compound	symmetry	system	theory	remark	result
rhombohedral In3Al2P2Sb3	R3m, rhombohedral	biaxially strained by +3% in the (0001) plane	DFT-PBEsol	-	strain-induced change in total energy 17.11 meV atom⁻¹; average in-plane stress (tensile positive) 3.065 GPa
cubic ZrNbMoRu	F-43m, cubic	-	DFT (LDA)	-	calculated bandgap energy 0.0 eV
GaO	Imm2	-	DFT-r2SCAN	-	εs 8
rhombohedral LuIn3C6N12	R3, rhombohedral	-	r²SCAN+SOC	-	direction-averaged hole mass mh (harmonic mean) 1.568 m_e; ΔE_mix vs. R-3c Lu2C3N6 and R-3c In2C3N6 4.828 meV atom⁻¹
SrSn2S3	P-3m1	-	SCAN	-	calculated bandgap energy 0.8 eV
zircon-type BNbO4	-	-	PET-OMAD-S (machine-learned potential)	without LO-TO splitting	ω_max(Γ) 958 1/cm
tetragonal Ir5Pt3	P4/mmm, tetragonal	-	DFT-r2SCAN	-	DOS near EF (about ±0.2 eV) 1.219 states/eV per atom
trigonal Ga4Al4TeSe7	P3m1, trigonal	-1% strain applied along the [11-20] axis	vdW-DF	-	calculated lowest direct bandgap 1.192 eV